[rev-vdW-DF2] solid Ti(C6H10NO2)2(OtBu)2 (C6H10NO2 has SMILES CC([O-])=CC(=O)N(C)C), 2 formula units per primitive cell of the C2/c molecular crystal: lowest zone-center optical phonon frequency = 25 cm^-1